Formula & Case & Method & Remark & Result \\
\hline
amorphous Si₂N₂O with NH₂, OH and NH surface densities of 1.7, 3.4 and 3.4 nm⁻², respectively & etch step (*N)(*O)2Si(NH2) + HCl(g) → (*O)2SiCl(NH2) + *NH (HCl breaking the Si-N back bond), fourfold-coordinated Si, initially 1.63/1.64 Å from its O neighbors and 1.71/1.72 Å from its N neighbors, 1.72 Å bond dissociates, 1.18 nm² simulation cell & r2SCAN+rVV10 & its edge-sharing tetrahedra may be unusually reactive; one patch of a glass that a learned potential made; one site of one small amorphous model; the surface is metastable, as it has a lower form & ΔZPE of reaction, from isolated reactants to product 0.18 eV \\
baddeleyite (ZrO₂) & point defect Cᵢ, N↑ − N↓ equivalent to 0 μB at q = +4 and 1 μB at q = +3, higher-lying local minimum at q = +3 & r2SCAN meta-GGA & one charge is never the lowest (negative U); from an extrapolated curve; such barriers missed their lab check, and real ones can be far lower & classical barrier for electron capture at charge state +4 (configuration-coordinate diagram) 0.13 eV \\